Computed values

| Crystal | Space group | System | Method | Remark | Result | experiment |
|---|---|---|---|---|---|---|
| cubic perovskite CsCaF3 | Pm-3m | neutral Cs vacancy, 35-atom cell, from the pure elements | SevenNet-l3i5 (machine-learned potential) | - | E_form 4.64 eV | - |
| Bi₂GaSbTe₆ | - | two-dimensional (2D) nanosheet | PBE | - | mean nearest-neighbour distance 2.956 angstrom; thickness t measured between outermost atomic centres 7.594 angstrom; a 4.277 angstrom; lattice parameter b 7.493 angstrom; mean Bi–neighbor distance (6 nearest neighbors) 3.175 angstrom; mean Ga–neighbor distance (6 nearest neighbors) 3.008 angstrom | - |
| W₂NbS₆ | Cm | two-dimensional (2D) nanosheet, 2 layers | LDA | - | E_vac − E_F 6.11 eV | - |
| TiV7Al4C4 | Pm | - | optB88-vdW | - | average DOS within approximately ±0.4 eV of the Fermi level 0.543 states/eV per atom | - |
| PdZnAl | F-43m | (110) surface, 6.2 Å film | PBEsol | - | mean nearest-neighbour distance 2.480 angstrom; film thickness measured between the outermost atomic centers 4.269 angstrom; closest atom–atom distance 2.451 angstrom | - |
| Zn₂PI | R3m | two-dimensional (2D) nanosheet, 3 layers | HSE06@PBE | - | theoretical lowest direct bandgap 1.905 eV | - |
| CdI2-type FeI₂ | - | neutral Feᵢ defect, 24-atom cell | rev-vdW-DF2 | - | largest displacement magnitude among host-lattice atoms 2.417 angstrom | - |
| PtMg₂Si(101̄0) slab | P6₃/mmc | 11.1 Å film | LDA | doubtful: it includes the strain energy of another functional's geometry | γ_surf 1.74 J/m² | - |
| SnCs₂F₆(112̄0) slab | P3̄m1 | 9.4 Å film | PBEsol | - | mean nearest-neighbour distance 2.196 angstrom; film thickness measured between the outermost atomic centers 8.960 angstrom; closest atom–atom distance 1.946 angstrom | - |
| AuBr | P4₂/ncm | Cd_Au defect, under +1.2% of biaxial strain in the (001) plane, 12.5% Cd | PBE+D3(BJ) | - | a 4.257 angstrom; c 12.55 angstrom; average bond length at the dopant site (2 nearest neighbors) 2.942 angstrom; volume change per atom 3.202 % | - |
| TaScC₂ | R3̄m | - | PBE | - | volume 11.7 Å³ per atom | - |
| spinel Ni₂GeO₄ | - | Ga_Ge defect, 1 in 4 | PBEsol | - | theoretical max. energy gap near E_F 0.321 eV; theoretical E_gap (HOMO-LUMO) 0.000 eV | - |
| Al₃Ga₂As₃Sb₂ | P1 | neutral Al_Sb defect (next to 3 Al and 1 Ga), 30-atom cell | PBEsol | doubtful: the moment doesn't fit the electron count, so bands are partly filled on this k-mesh | total magnetization of the cell 0.665 Bohr magnetons; highest spin magnetic moment among all atomic sites 0.048 Bohr magnetons | - |
| MnP-type NiSi | Pnma | (001) surface, 8.4 Å film | LDA | - | average DOS within approximately ±0.2 eV of the Fermi level 0.476 states/eV per atom | - |
| NbPS | Immm | (001) surface, 18.0 Å film | r2SCAN | - | E_vac − E_F 5.30 eV | - |
| α-GaAgO₂(101̄0) slab | - | 3.5 Å film | PBEsol | - | mean nearest-neighbour distance 1.955 angstrom; film thickness measured between the outermost atomic centers 2.576 angstrom; closest atom–atom distance 1.886 angstrom | - |
| HgZnSSe | P3m1 | (11-20) surface, 6.1 Å film | MACE-MPA-0 (machine-learned potential) | - | γ_surf 0.21 J/m² | - |
| CrTi₃N₄(0 1 0) slab | C2/m | 5.9 Å film | optB88-vdW | - | net magnetic moment μ 0.24 Bohr magnetons per atom | - |
| GaSe | P-6m2 | sheet, 2 layers | rev-vdW-DF2 | - | EA 4.24 eV | GaSe (phase not stated): electron affinity = 3.35 eV |
| BiSbSeTe₂ | R3m | two-dimensional (2D) nanosheet, 2 layers | r²SCAN+D3(BJ) | doubtful | IP 4.78 eV | - |
| TaTiSi₄(1 0 0) slab | C2/m | 20.4 Å film | r2SCAN | - | mean nearest-neighbour distance 2.515 angstrom; film thickness measured between the outermost atomic centers 19.00 angstrom; closest atom–atom distance 2.361 angstrom | - |
| TiGe₂O₆(0 0 1) slab | C2 | 17.6 Å film | LDA+U | - | theoretical lowest direct bandgap 3.799 eV | - |
| TiHfPbSrO₆ | Pmmm | - | PBEsol | - | mean Pb–neighbor distance (12 nearest neighbors) 2.854 angstrom | - |
| TaHf₂C₃ | C2/m | - | PET-OMAD-S (machine-learned potential) | - | lowest q = 0 optical phonon frequency ν_opt (minus sign if imaginary) 117.6 cm-1 | - |